Simulation summary

LiAlP2S6 (space group C2/c, #15) / r2SCAN+D3(BJ) / computed energy band gap 3.10 eV
Sr2ZnPAs (space group P21/m), (100) surface, 7.0 Å film / HSE06 / computed energy band gap 1.07 eV